Simulation summary

When InGaAl₂N₄ in No. 6 is calculated with DFT-LDA (remark: doubtful: it includes the strain energy of another functional's geometry), the formation energy from the elements is -1.18 eV/atom.